First-principles data

amorphous mixed oxide of indium, gallium and zinc in the atomic proportions 1:4:1, Ga atom (bonded to 4 O; 3.28 Å from the defect) at an O vacancy (charge 0; the missing O was bonded to 1 In and 2 Ga; nearest metals Ga at 1.8 Å, In at 1.8 Å, Ga at 2.6 Å, Ga at 3.3 Å and Ga at 3.3 Å)
functional: r²SCAN
remark: not checked against measurements; a learned potential made the glass; with the core hole its sign may differ
initial-state Ga 1s binding-energy shift (relative to its element's mean in the defect-free film): 0.11 eV
initial-state Ga 1s binding-energy shift (relative to the same atom without the defect): 0.06 eV

a-In-Ga-O (cation ratio In:Ga = 1:2), Ga atom (bonded to 4 O; 3.63 Å from the defect) at interstitial H (charge -1; as a hydroxyl; nearest metals Ga at 2.4 Å, In at 2.7 Å, Ga at 2.8 Å, Ga at 3.1 Å and Ga at 3.2 Å)
functional: r²SCAN
remark: not checked against measurements; a learned potential made the glass; metals trap two of the electrons, and in HSE06 such forms are almost never as stable as charge +1; includes a lasting rearrangement of the glass; without the cell's charged background, about 0.2 eV higher per unit of positive charge; with the core hole its sign may differ
initial-state Ga 1s binding-energy shift (relative to its element's mean in the defect-free film): -0.20 eV
initial-state Ga 1s binding-energy shift (relative to the same atom without the defect): 0.00 eV

amorphous Ga-Zn oxide (Ga:Zn = 1:1), Ga atom (bonded to 4 O; 3.79 Å from the defect) at interstitial H (charge +1; as a hydroxyl; nearest metals Zn at 2.5 Å, Ga at 2.5 Å, Ga at 2.5 Å, Ga at 2.6 Å and Zn at 2.8 Å)
functional: r²SCAN
remark: not checked against measurements; a learned potential made the glass; includes a lasting rearrangement of the glass; without the cell's charged background, about 0.2 eV higher per unit of positive charge; with the core hole its sign may differ
initial-state Ga 1s binding-energy shift (relative to its element's mean in the defect-free film): 0.16 eV
initial-state Ga 1s binding-energy shift (relative to the same atom without the defect): -0.01 eV

amorphous mixed oxide of indium, gallium and zinc in the atomic proportions 2:3:1, Ga atom (neighbours O at 1.81, 1.83, 1.83 and 1.84 Å; nearest metal In at 2.94 Å; 3.94 Å from the defect) at an O vacancy (charge +2; the missing O was bonded to 1 In and 2 Ga; nearest metals Ga at 2.2 Å, In at 2.2 Å, Ga at 2.8 Å, Zn at 3.0 Å and In at 3.1 Å)
functional: r²SCAN
remark: not checked against measurements; a learned potential made the glass; without the cell's charged background, about 0.2 eV higher per unit of positive charge; with the core hole its sign may differ
initial-state Ga 1s binding-energy shift (relative to its element's mean in the defect-free film): -0.22 eV
initial-state Ga 1s binding-energy shift (relative to the same atom without the defect): -0.43 eV